DFT results

Fe3Pd (Cmmm, no. 65); SCAN (remark: doubtful: it includes the strain energy of another functional's geometry); ΔE_f -0.03 eV per atom
Au3AsO6 (Cmmm); SevenNet-l3i5 (machine-learned potential); ΔE_f -0.11 eV per atom
Nb4HgC2As (P-6m2, no. 187); PET-OMAD-S (machine-learned potential); ΔE_f -0.59 eV per atom
PbGeAs2 (I-42d, no. 122); PBEsol; ΔE_f 0.12 eV per atom
Pd6Co (C2/m, no. 12); HSE06; ΔE_f -0.22 eV per atom
Na2FeSnSe4 (I-4); PBEsol (remark: not the ground state); ΔE_f -0.55 eV per atom
Ba3CaPb2O8 (P-3m1, no. 164); LDA (remark: doubtful: it includes the strain energy of another functional's geometry); ΔE_f -2.16 eV per atom
HfCo2NiSi5 (P3m1, no. 156); LDA (remark: doubtful: it includes the strain energy of another functional's geometry); ΔE_f -0.58 eV per atom
CoPdZrSi2 (C2, no. 5); PBEsol; ΔE_f -0.85 eV per atom
Y2VCo2 (Immm); BEEF-vdW; ΔE_f -0.15 eV per atom
Ba2Au3 (R-3m, no. 166); MACE-MPA-0 (machine-learned potential); ΔE_f -0.72 eV per atom
Ag3POS3 (Cm); mBEEF (remark: doubtful: it includes the strain energy of another functional's geometry); ΔE_f -0.53 eV per atom